First-principles data

Crystal & Space group & Case & expt. & Functional & Remark & Result \\
\hline
ordered Hf0.5Ti0.5Ge & Cmmm & -1.5% axial strain in the [010] direction & - & DFT (PBE) & - & electronic density of states near the Fermi level (within about 0.2 eV) 0.506 states/eV per atom; strain-induced change in total energy 1.330 meV per atom; uniaxial normal stress (compression negative) -1.512 GPa \\
Sc4O3Te3 & P2/m & - & - & DFT (PBE) & - & mean atomic volume 19.3 Å^3/atom \\
LiAgF4 & P21/c & +3% uniaxial strain along [100] & - & DFT (PBEsol) & doubtful & directionally averaged hole effective mass (harmonic mean) 4.680 mₑ \\
MgSnTa2O8 & Amm2 & +1% biaxial strain in the (010) plane & - & r2SCAN meta-GGA & - & electron band mass 1.12 mₑ \\
ordered PbZr0.5Ti0.5O3 & Pmm2 & - & - & DFT (PBE) & doubtful: it includes the strain energy of another functional's geometry & E_form -2.37 eV per atom \\
ordered In0.5Ga0.5As & Cm & +0.8% axial strain in the [010] direction & In0.5Ga0.5As (alloy, F-43m): band gap 0.72 eV (polycrystal, 300 K, direct, n = 5e16 to 2.5e18 cm-3, photoconductivity) & DFT (PBEsol) & - & computed band gap 0.00 eV \\
NbMoN2 & P3m1 & at 8 GPa & - & DFT (PBE) & - & length of lattice vector a 3.074 Å; unit-cell parameter c 5.985 Å; density 7.351 g/cm3; mean distance to the closest neighbouring atom 1.953 Å; shortest N nearest-neighbour distance 1.936 Å; maximum first-shell bond length around nitrogen 2.067 Å \\
AlTiBi2O6 & R3 & - & - & r2SCAN meta-GGA & - & mean atomic volume 11.8 Å^3/atom \\
HfSi3O8 & Cmmm & - & - & HSEsol & - & computed band gap 5.05 eV \\
GaAlN2 & P3m1 & +2.25% biaxial strain in the (0001) plane & - & HSE06@PBE & - & computed direct band gap 3.661 eV \\
ordered Cd0.5Hg0.5Te & P3m1 & at 1 gigapascals & - & DFT (PBEsol) & - & mean atomic volume 33.7 Å^3/atom \\
gallium telluride (GaTe) & P63mc & - & GaTe (C2/m): formation enthalpy -78.8 kJ/mol, or -0.40835 eV/atom (298 K, calorimetry) & PBE+D4 & doubtful: it includes the strain energy of another functional's geometry & E_form -0.31 eV per atom \\